## low-density amorphous InGaZnO4 (4.75 g/cm³), In atom (bonded to 4 O; 2.54 Å from the defect) at interstitial H (charge +1; as a hydroxyl; nearest metals In at 2.5 Å, In at 2.5 Å, Zn at 2.6 Å, In at 2.7 Å and In at 2.7 Å)
HSE06 on r²SCAN geometries results
remark: such values missed their lab check, which had only other elements; a learned potential made the glass
quadrupole coupling C_Q of ¹¹⁵In: -286 MHz